Simulation summary

* tetragonal AgCu5 in No. 123, (110) face, t_film = 5.6 Å: LDA DOS within ~0.2 eV of E_F 0.382 states/eV per atom